Calculated properties

[GGA-PBEsol] ZrAgGa2 (P4/mmm): atomic volume = 17 A^3/atom